Simulation summary

ωB97M-V//ωB97X-D3(BJ) run on gas-phase dissociative electron attachment e⁻ + MoO2(NEt2) → MoO(NEt2)⁻ + O (remark: not checked against measurements) finished: thermodynamic threshold (T = 0 K) = 5.64 eV